Simulation summary

DFT-LDA run on scheelite-type LiBiF4, (101)-oriented surface, 4.8 Å thick finished: calculated direct band gap = 5.052 eV